DFT results

crystal  symmetry  theory  mean density of states in a window of roughly ±0.2 eV centred on EF [states/eV per atom]
Zn2Rh3Sb  P-3m1, no. 164  r2SCAN  0.530